beta-silicon nitride [P6₃/m], Pb on the Si site (PbSi) by r²SCAN (remark: this charge state isn't settled) => nearest-neighbour Pb–N distance, charge state +1 2.02 Å, off-center distance of the Pb dopant, charge state +1 0.14 Å